First-principles data

| compound | case | method | remark | result |
|---|---|---|---|---|
| underdense amorphous InGaZnO4 of density 4.75 g/cm³ | O atom (bonded to 2 Ga and 1 Zn; 3.10 Å from the defect) at interstitial H (charge -1; as a hydroxyl; nearest metals Ga at 2.4 Å, Zn at 2.6 Å, In at 2.6 Å, Ga at 3.0 Å and Ga at 3.1 Å) | r2SCAN meta-GGA | such values missed their lab check; a learned potential made the glass; metals trap two of the electrons, and in HSE06 such forms are almost never as stable as charge +1; includes a lasting rearrangement of the glass; the sign means little, as η is near 1 | oxygen-17 quadrupolar coupling C_Q -5.09 MHz; quadrupolar asymmetry 0.91 |
| amorphous gallium-zinc oxide (1:1 Ga:Zn) | O atom (bonded to 2 Ga and 1 Zn at 1.83 to 1.99 Å), defect-free, quenched sample 2 | r2SCAN with semicore states | such values missed their lab check; a learned potential made the glass | oxygen-17 quadrupolar coupling C_Q -4.71 MHz |
| Ga2O3 in the amorphous phase | O atom (bonded to 3 Ga at 1.81 to 1.91 Å), defect-free, quenched sample 3 | r2SCAN with semicore states | such values missed their lab check; a learned potential made the glass | oxygen-17 quadrupolar coupling C_Q 5.97 MHz |
| In-Ga-Zn oxide (amorphous, 4:2:3 metal atomic ratio) | O atom (bonded to 2 In and 1 Zn; 2.53 Å from the defect) at an O vacancy (charge 0; the missing O was bonded to 1 In and 2 Ga; nearest metals Ga at 1.5 Å, In at 1.7 Å, Ga at 2.9 Å, In at 3.0 Å and Zn at 3.2 Å) | HSE06 on r2SCAN geometries | such values missed their lab check; a learned potential made the glass | oxygen-17 quadrupolar coupling C_Q 6.00 MHz |
| amorphous gallium-zinc oxide (1:5 Ga:Zn) | O atom (bonded to 1 Ga and 3 Zn; 2.99 Å from the defect) at an O vacancy holding two H (charge 0; as two H on metals; the missing O was bonded to 4 Zn; nearest metals Zn at 1.7 Å, Zn at 1.8 Å, Zn at 2.8 Å, Zn at 2.9 Å and Zn at 3.7 Å) | HSE06 on r2SCAN geometries | such values missed their lab check; a learned potential made the glass | oxygen-17 quadrupolar coupling C_Q -3.08 MHz |
| amorphous indium-gallium oxide (1:1 In:Ga) | O atom (bonded to 3 In and 1 Ga at 1.97 to 2.26 Å), defect-free, quenched sample 4 | r2SCAN with semicore states | such values missed their lab check; a learned potential made the glass | oxygen-17 quadrupolar coupling C_Q 2.35 MHz |
| In-Ga-Zn oxide (amorphous, 2:1:1 metal atomic ratio) | O atom (bonded to 1 In and 2 Zn at 1.89 to 2.07 Å), defect-free, quenched sample 7 | HSE06 on r2SCAN geometries | such values missed their lab check; a learned potential made the glass | oxygen-17 quadrupolar coupling C_Q 2.88 MHz |
| In-Ga-Zn oxide (amorphous, 1:2:1 metal atomic ratio) | O atom (bonded to 1 In, 1 Ga and 1 Zn; 3.64 Å from the defect) at interstitial H (charge -1; as a hydroxyl; nearest metals Ga at 2.4 Å, In at 2.5 Å, Ga at 2.8 Å, Ga at 2.9 Å and In at 3.0 Å) | r2SCAN meta-GGA | such values missed their lab check; a learned potential made the glass; it may ionize in a larger cell; metals trap two of the electrons, and in HSE06 such forms are almost never as stable as charge +1; includes a lasting rearrangement of the glass; the sign means little, as η is near 1 | oxygen-17 quadrupolar coupling C_Q 5.15 MHz; quadrupolar asymmetry 0.91 |